Simulation summary

alpha-gallium nitride, nearest-neighbor Fe_Ga–Li_i pair, q = 0, S = 2, approx. Cs point group by r2SCAN on HSE06 geometries -> net spin on all the Fe atoms 3.52 electrons, net spin on all the Ga atoms 0.08 electrons, net spin on all the Li atoms 0.00 electrons, net spin on all the N atoms 0.40 electrons
beta-Ga2O3 in C2/m, Fe on Ga's site next to Si on Ga's site, charge +1, spin 5/2, on the Ga site with 4 O at a mean 1.84 Å and the Ga site with 6 O at a mean 2.00 Å, about Cs symmetry by r2SCAN on HSE06 geometries -> net spin on all the Fe atoms 4.20 electrons, net spin on all the Ga atoms 0.04 electrons, net spin on all the O atoms 0.75 electrons, net spin on all the Si atoms 0.00 electrons
hafnon (hafnium silicate), Fe_Hf, q = -1, S = 5/2, near-D2d symmetry by DD-PBE0 on HSE06 geometries -> net spin on all the Fe atoms 4.39 electrons, net spin on all the Hf atoms 0.01 electrons, net spin on all the O atoms 0.58 electrons, net spin on all the Si atoms 0.02 electrons